Computed values

DFT-r2SCAN gives Ti2V2C3 (C2/m) a ρλ along the worst axis of 23.9 ×10⁻¹⁶ Ω m².